Calculated properties

Crystal, Method, Ideal work of separation (W_sep) [J m⁻²], Adhesion work (no more than twice the surface energy of the metal) [J m⁻²], Equilibrium contact angle [°], Interfacial separation [Å]
Cr(110) on Ti-ended Ti2SC(0001) (211 MAX structure), r2SCAN+rVV10, 4.55, 4.55, 63, 2.42